DFT-LDA gives Ge substituting for S (site 4 of 6) in NbS3-I (P-1) (1 in 24) (remark: doubtful: it includes the strain energy of another functional's geometry) a substitution energy of 2.21 eV.
SCAN+rVV10 gives Sb substituting for Bi in CoBiAsO5 (P-1) (1 in 4) (remark: doubtful: it includes the strain energy of another functional's geometry) a substitution energy of -0.42 eV.